Computed values

With r2SCAN meta-GGA, we obtain for Fe₆CoPt₁₂ (space group R3̄, rhombohedral) a states at the Fermi level of 0.69 per eV per atom. With r2SCAN meta-GGA, we obtain for TaMo₃Ga₂C₂ (space group P3m1, trigonal) a states at the Fermi level of 0.53 per eV per atom.